DFT results

r²SCAN gives a dilute Cu solute in HfTaC$_2$ (R-3m, #166) a dissolution energy of copper of 2.70 eV, a solution energy of Cu referenced to its chemical potential at saturation of 2.70 eV, a ΔV$_{rel}$(Cu) of 8.6 Å^3 and an enthalpy of solution at saturation relative to that from the pure element of 0.00 eV. GGA-PBEsol predicts that a dilute Cu solute in Zr7C6 (R-3) has a dissolution energy of copper of 2.06 eV, a solution energy of Cu referenced to its chemical potential at saturation of 2.22 eV, a ΔV$_{rel}$(Cu) of 9.2 Å^3 and an enthalpy of solution at saturation relative to that from the pure element of 0.16 eV. r²SCAN predicts that a dilute Cu solute in TiTaC2 (I41/amd) has a dissolution energy of copper of 2.60 eV, a solution energy of Cu referenced to its chemical potential at saturation of 2.60 eV, a ΔV$_{rel}$(Cu) of 8.6 Å^3 and an enthalpy of solution at saturation relative to that from the pure element of 0.00 eV. r²SCAN predicts that a dilute Cu solute in Sc$_2$HfZrCN$_3$ (R3m, #160) has a dissolution energy of copper of 2.91 eV, a solution energy of Cu referenced to its chemical potential at saturation of 2.91 eV, a ΔV$_{rel}$(Cu) of 0.8 Å^3 and an enthalpy of solution at saturation relative to that from the pure element of 0.00 eV. r²SCAN gives a dilute Cu solute in WMo$_2$C$_3$ (P6$_3$/mmc, #194) a dissolution energy of copper of 0.59 eV, a solution energy of Cu referenced to its chemical potential at saturation of 0.59 eV, a ΔV$_{rel}$(Cu) of -3.6 Å^3 and an enthalpy of solution at saturation relative to that from the pure element of 0.00 eV. r²SCAN gives a dilute Cu solute in Ta$_2$W$_4$Mo$_3$ (P3m1, #156) a dissolution energy of copper of 1.73 eV, a solution energy of Cu referenced to its chemical potential at saturation of 1.73 eV, a ΔV$_{rel}$(Cu) of -2.4 Å^3 and an enthalpy of solution at saturation relative to that from the pure element of 0.00 eV. r²SCAN predicts that a dilute Cu solute in Na7Li (P4/mmm) has a dissolution energy of copper of 0.90 eV, a solution energy of Cu referenced to its chemical potential at saturation of 0.97 eV, a ΔV$_{rel}$(Cu) of -41.7 Å^3 and an enthalpy of solution at saturation relative to that from the pure element of 0.07 eV. r²SCAN predicts that a dilute Cu solute in Ta6CN (P-31c) has a dissolution energy of copper of 1.55 eV, a solution energy of Cu referenced to its chemical potential at saturation of 1.70 eV, a ΔV$_{rel}$(Cu) of -3.2 Å^3 and an enthalpy of solution at saturation relative to that from the pure element of 0.15 eV. r²SCAN predicts that a dilute Cu solute in Ti5N4 (P-1) has a dissolution energy of copper of 2.81 eV, a solution energy of Cu referenced to its chemical potential at saturation of 2.84 eV, a ΔV$_{rel}$(Cu) of 0.0 Å^3 and an enthalpy of solution at saturation relative to that from the pure element of 0.02 eV. r²SCAN predicts that a dilute Cu solute in Zr$_4$Ta$_9$C$_{11}$ (P-1, #2) has a dissolution energy of copper of 3.12 eV, a solution energy of Cu referenced to its chemical potential at saturation of 3.12 eV, a ΔV$_{rel}$(Cu) of 8.1 Å^3 and an enthalpy of solution at saturation relative to that from the pure element of 0.00 eV. r²SCAN gives a dilute Cu solute in MoFe3B4 (Pmmn) a dissolution energy of copper of 1.07 eV, a solution energy of Cu referenced to its chemical potential at saturation of 1.07 eV, a ΔV$_{rel}$(Cu) of 0.6 Å^3 and an enthalpy of solution at saturation relative to that from the pure element of 0.00 eV. GGA-PBEsol gives a dilute Cu solute in TaW$_4$ (I4/m, #87) a dissolution energy of copper of 1.87 eV, a solution energy of Cu referenced to its chemical potential at saturation of 1.87 eV, a ΔV$_{rel}$(Cu) of -2.6 Å^3 and an enthalpy of solution at saturation relative to that from the pure element of 0.00 eV. GGA-PBEsol gives a dilute Cu solute in ordered Ta$_{0.5}$Nb$_{0.5}$C (P6$_3$/mmc, #194) a dissolution energy of copper of 3.09 eV, a solution energy of Cu referenced to its chemical potential at saturation of 3.09 eV, a ΔV$_{rel}$(Cu) of 8.6 Å^3 and an enthalpy of solution at saturation relative to that from the pure element of 0.00 eV. r²SCAN gives a dilute Cu solute in Hf$_3$NbC$_4$ (R-3m, #166) a dissolution energy of copper of 2.65 eV, a solution energy of Cu referenced to its chemical potential at saturation of 2.65 eV, a ΔV$_{rel}$(Cu) of 9.3 Å^3 and an enthalpy of solution at saturation relative to that from the pure element of 0.00 eV. r²SCAN gives a dilute Cu solute in Mg$_2$Sc$_2$Zr$_6$C$_3$N$_7$ (Pmmm, #47) a dissolution energy of copper of 3.38 eV, a solution energy of Cu referenced to its chemical potential at saturation of 3.52 eV, a ΔV$_{rel}$(Cu) of 1.2 Å^3 and an enthalpy of solution at saturation relative to that from the pure element of 0.14 eV. r²SCAN predicts that a dilute Cu solute in Hf2Zr2TiC3N2 (Cm) has a dissolution energy of copper of 2.43 eV, a solution energy of Cu referenced to its chemical potential at saturation of 2.43 eV, a ΔV$_{rel}$(Cu) of 8.5 Å^3 and an enthalpy of solution at saturation relative to that from the pure element of 0.00 eV.